When the reaction Ga(hfac)3* → Ga vacancy + Ga(hfac)3(g) at a top Ga atom (originally bonded to 5 F) on fivefold-coordinated site on GaF₃(011̄2) (simulation cell with a 2.01 nm² cross-section parallel to the surface) is calculated with HSE06-D3(BJ)//r²SCAN+rVV10 (remark: not checked against measurements; a state may be metastable; crowded by its periodic images), the E_des(etch product) is 1.75 eV.
We ran ωB97M-V//r²SCAN+rVV10 on the reaction Sn(py)* + 4 F* → Sn vacancy + SnF4(py)(g) (py = pyridine) at a top Sn atom (originally bonded to 6 F) on SnF₄(001) surface (simulation cell with a 1.65 nm² cross-section parallel to the surface) (remark: not checked against measurements) and found that its E_des(etch product) is 4.79 eV.
When the reaction Al(CH3COO)* + 2 F* → Al vacancy + AlF2(CH3COO)(g) at a top Al atom (originally bonded to 3 O and 3 F) on fluorinated α-Al2O3(0001), with 15.3 F per nm² (1.37 nm² cell) is calculated with HSE06-D3(BJ)//r²SCAN+rVV10 (remark: not checked against measurements), the E_des(etch product) is 3.51 eV.
When the reaction Sc(acac)* + 2 F* → Sc vacancy + ScF2(acac)(g) at a top Sc atom (originally bonded to 5 F) on fivefold-coordinated site on ScF₃(100) (simulation cell with a 1.62 nm² cross-section parallel to the surface) is calculated with rev-vdW-DF2//r²SCAN+rVV10 (remark: not checked against measurements; the vacancy's form may be peculiar to r2SCAN+rVV10), the E_des(etch product) is 4.96 eV.
We ran HSE06-D3(BJ)//r²SCAN+rVV10 on the reaction Zr(C2H5)4* → Zr vacancy + Zr(C2H5)4(g) at a top Zr atom (originally bonded to already come out onto the surface, 6.4 Å from its site, and has 6 F) on fluorinated (1̄11)-oriented slab of monoclinic ZrO₂ with 18.0 × 10¹⁴ fluorine atoms per cm² (with surface reconstruction, 1.33 nm² surface cell) (remark: not checked against measurements; includes a rearrangement of the surface; the surface has many rebuilt forms, and lower ones may exist; the surface is metastable, as it has a lower form) and found that its E_des(etch product) is 2.32 eV.
We ran ωB97M-V//r²SCAN+rVV10 on the reaction AlCl3* → Al vacancy + AlCl3(g) at a top Al atom (originally bonded to 5 F) on alpha-AlF₃(112̄0) (simulation cell with a 1.39 nm² cross-section parallel to the surface) (remark: not checked against measurements; a state may be metastable) and found that its E_des(etch product) is 2.75 eV.
We ran rev-vdW-DF2//r²SCAN+rVV10 on the reaction HfCl2* + 2 F* → Hf vacancy + HfF2Cl2(g) at a top Hf atom (originally bonded to 6 F) on amorphous HfF₄ (simulation cell with a 1.39 nm² cross-section parallel to the surface) (remark: not checked against measurements; one site of one small amorphous model) and found that its E_des(etch product) is 2.17 eV.
We ran ωB97M-V//r²SCAN+rVV10 on the reaction Ni(PMe3)* + 2 Cl* → NiCl2(PMe3)(g) at the added Ni atom (originally bonded to 4 Cl) on NiCl₂(101̄4) with one added NiCl₂ unit (simulation cell with a 1.44 nm² cross-section parallel to the surface) (remark: not checked against measurements; a structure isn't fully relaxed; another spin state is close in energy) and found that its E_des(etch product) is 2.29 eV.
We ran rev-vdW-DF2//r²SCAN+rVV10 on the reaction Hf(PMe3)2* + 4 F* → HfF4(PMe3)2(g) at the added Hf atom (originally bonded to 6 F) on HfF₄(100) with one added HfF₄ unit (simulation cell with a 1.52 nm² cross-section parallel to the surface) (remark: not checked against measurements; a state may be metastable) and found that its E_des(etch product) is 2.38 eV.
When the reaction Zr(CH3)* + 3 F* → Zr vacancy + ZrF3(CH3)(g) at a top Zr atom (originally bonded to 6 F) on β-ZrF₄ (1̄11) surface (simulation cell with a 1.80 nm² cross-section parallel to the surface) is calculated with ωB97M-V//r²SCAN+rVV10 (remark: not checked against measurements), the E_des(etch product) is 2.63 eV.
When the reaction GaCl3(TMEDA)* + 3 H* (on O) → Ga vacancy holding 3 H + GaCl3(TMEDA)(g) (TMEDA = tetramethylethylenediamine) at a top Ga atom (originally bonded to 3 O) on clean (010)-oriented β-Ga₂O₃ slab (simulation cell with a 1.37 nm² cross-section parallel to the surface) is calculated with rev-vdW-DF2//r²SCAN+rVV10 (remark: not checked against measurements; a state may be metastable; the surface is metastable, as it has a lower form), the E_des(etch product) is 2.49 eV.
When the reaction HfBr* + 3 F* → Hf vacancy + HfF3Br(g) at a top Hf atom (originally bonded to already come out onto the surface, 6.3 Å from its site, and has 6 F) on fluorinated (1̄11)-oriented slab of monoclinic HfO₂ with 18.3 × 10¹⁴ fluorine atoms per cm² (with surface reconstruction, 1.31 nm² surface cell) is calculated with ωB97M-V//r²SCAN+rVV10 (remark: not checked against measurements; the surface has many rebuilt forms, and lower ones may exist; the surface is metastable, as it has a lower form), the E_des(etch product) is 3.15 eV.
We ran r²SCAN+rVV10 on the reaction Zn(TMEDA)* + 2 Cl* → Zn vacancy + ZnCl2(TMEDA)(g) (TMEDA = tetramethylethylenediamine) at a top Zn atom (originally bonded to 4 Cl) on delta-ZnCl₂ (100) (simulation cell with a 1.82 nm² cross-section parallel to the surface) (remark: not checked against measurements) and found that its E_des(etch product) is 1.70 eV.
We ran ωB97M-V//r²SCAN+rVV10 on the reaction Zn(PEt3)2* + 2 F* → Zn vacancy + ZnF2(PEt3)2(g) at a top Zn atom (originally bonded to 4 F and 1 O) on fluorinated wurtzite ZnO (101̄0) surface with an F coverage of 11.9 nm⁻² (simulation cell with a 1.34 nm² cross-section parallel to the surface) (remark: not checked against measurements; a state may be metastable; crowded by its periodic images; the surface is metastable, as it has a lower form) and found that its E_des(etch product) is 3.85 eV.
We ran HSE06-D3(BJ)//r²SCAN+rVV10 on the reaction Pd(CO)2* + 2 Cl* → Pd vacancy + PdCl2(CO)2(g) at a top Pd atom (originally bonded to 4 Cl) on alpha-PdCl₂(110) (simulation cell with a 1.55 nm² cross-section parallel to the surface) (remark: not checked against measurements; a state may be metastable) and found that its E_des(etch product) is 3.04 eV.
We ran rev-vdW-DF2//r²SCAN+rVV10 on the reaction In(acac)3* → In vacancy + In(acac)3(g) at a top In atom (originally bonded to 3 O and 3 F) on fluorinated bixbyite In2O3(111), with 3.4 F per nm² (1.78 nm² cell) (remark: not checked against measurements; a state may be metastable) and found that its E_des(etch product) is 3.25 eV.
We ran r²SCAN+rVV10 on the reaction CaCl2* → Ca vacancy + CaCl2(g) at a top Ca atom (originally bonded to 7 F) on CaF₂(111) surface (simulation cell with a 1.52 nm² cross-section parallel to the surface) (remark: not checked against measurements) and found that its E_des(etch product) is 6.39 eV.
When the reaction La(CH3COO)2* + F* → La vacancy + LaF(CH3COO)2(g) at a top La atom (originally bonded to 9 F) on LaF₃(0001) surface (simulation cell with a 1.33 nm² cross-section parallel to the surface) is calculated with ωB97M-V//r²SCAN+rVV10 (remark: not checked against measurements), the E_des(etch product) is 6.52 eV.